formula; space group; functional; result
SrAg2IrF8; P2/m; r2SCAN meta-GGA; "density 6.191 g/cm^3; mean NN distance 2.141 angstrom; unit-cell parameter a 4.232 angstrom; unit-cell parameter b 7.480 angstrom; lattice parameter c 5.524 angstrom; conventional unit cell angle β 96.66 degrees"
TlInSn2Bi2; Pc; DFT (PBEsol); "density 9.519 g/cm^3; mean NN distance 3.325 angstrom"